Computed values

formula	symmetry	system	method	result
Am(CN2)Cl	P21/m	-	r2SCAN	nearest neighbours (C–N) 1.21 Å; nearest neighbours (Am–N) 2.48 Å; nearest neighbours (Am–Cl) 2.99 Å
Co-Ga-Sn compound CoGaSn	No. 216	-	r2SCAN	permittivity at 633 nm (ε1) 3.7; permittivity at 633 nm (ε2) 14
Tb-Au-Sn compound Tb2Au2Sn	No. 127	Sn-119 Mossbauer data	r2SCAN	isomer shift against CaSnO3 or SnO2 (Sn) 1.97 mm/s; quadrupole splitting (Sn) -0.22 mm/s; field gradient Vzz (Sn) 2.68 ×10²¹ V/m²; field gradient's asymmetry (Sn) 0.00
Ir-In compound Ir2In3	No. 71	-	r2SCAN	states at Fermi level with spin-orbit coupling 0.41 per eV per atom
Sr-Ca-Co compound SrCa3Co	No. 11	-	r2SCAN	electrons per atom (filled shells, Co 3d) 7.9; band centre from the Fermi level (filled shells, Co 3d) -2.21 eV
Ca2Cu3O4Br2	No. 139	-	r2SCAN+U	volume 17 Å³/atom
CeAsO4	No. 14	-	r2SCAN+U	elastic constant (C46) -10.1 GPa
Pd-Rh-Sn compound Pd2RhSn	No. 123	-	r2SCAN	volume 16 Å³/atom
Ni3(P2O7)2	No. 14	-	r2SCAN+U	net magnetic moment 0.2 μB/atom
Y-Sc-Mg compound YScMg3	No. 2	-	r2SCAN	volume 25 Å³/atom
RbCeNiF6 (rubidium cerium nickel fluoride)	No. 163	-	r2SCAN+U	formation energy -3.3 eV/atom
ordered CaIn0.5Al0.5	No. 225	-	r2SCAN	nearest neighbours (Ca–Al) 3.27 Å; nearest neighbours (Ca–In) 3.27 Å
Sr2ScMoO6	C2/m	-	r2SCAN+U	formation energy -3.1 eV/atom
Cu4Au3Al4	I4/mmm	-	r2SCAN	shear modulus 39.3 GPa; Young's modulus 108 GPa; Poisson ratio 0.38; density 10.2 g/cm³; hydrostatic bulk modulus 144 GPa; universal anisotropy index 7.7
NaAgRhF6 (sodium silver rhodium fluoride)	No. 102	-	r2SCAN	field gradient Vzz (Na) 0.45 ×10²¹ V/m²; field gradient's asymmetry (Na) 0.74; quadrupole coupling size (Na) 1.13 MHz; highest NQR line (Na) 0.614 MHz; field gradient Vzz (Ag) 3.20 ×10²¹ V/m²; field gradient's asymmetry (Ag) 0.84
BaMg2Si2	P4/nmm	-	r2SCAN	mean Bader charge (Ba) 1.20 e; mean Bader charge (Mg) 1.50 e; mean Bader charge (Si) -2.10 e